First-principles data

Crystal, Symmetry, System, Theory, Mean isomer shift δ with respect to metallic iridium [mm/s]
magnesium nickel iridium boride (Mg2NiIr5B2), "P4/mbm, no. 127", 193Ir nuclear gamma resonance (NGR) spectrum, r²SCAN, -0.18
Hf4Ir3Zn intermetallic, "I4/mmm, no. 139", 193Ir nuclear gamma resonance (NGR) spectrum, r²SCAN, 1.83
Co5NiIr6 intermetallic, "Immm, no. 71", 193Ir nuclear gamma resonance (NGR) spectrum, r²SCAN, 0.58
La2RuIr3Si4, P-4m2, 193Ir Mössbauer spectrum, r²SCAN, 0.89
Sc5Ir6In intermetallic, "Immm, no. 71", 193Ir nuclear gamma resonance (NGR) spectrum, r²SCAN, 0.54
FeIr5Al6 intermetallic, "Cmmm, no. 65", 193Ir nuclear gamma resonance (NGR) spectrum, r²SCAN, -0.29
calcium iridium platinum silicide (Ca2Ir3PtSi4), "P-4m2, no. 115", 193Ir nuclear gamma resonance (NGR) spectrum, r²SCAN, 0.96
ZrTiIr2 intermetallic, "Cmcm, no. 63", 193Ir nuclear gamma resonance (NGR) spectrum, r²SCAN, 1.52